crystal; symmetry; theory; maximum absolute local magnetic moment on Gd (atomic-sphere integration) [μB]; maximum absolute local magnetic moment on Fe (atomic-sphere integration) [μB]
GdY₃Fe₄O₁₂; Pm, #6; HSE06; 6.86; 3.99